With LAK on r2SCAN geometries, we obtain for a Zn atom (bonded to 4 O; 3.38 Å from the defect) at an O vacancy holding one H (charge -1; as H on metal; the missing O was bonded to 1 In, 2 Ga and 1 Zn; nearest metals Ga at 1.9 Å, Ga at 2.2 Å, In at 2.3 Å, Ga at 2.9 Å and Zn at 3.0 Å) in amorphous InGaZnO<sub>4</sub> with a low mass density of 4.75 g cm⁻³ (remark: such values missed their lab check; a learned potential made the glass; metals trap two of the electrons, and in HSE06 such forms are almost never as stable as charge +1) a nuclear quadrupole coupling constant C_Q of ⁶⁷Zn of 18.5 MHz.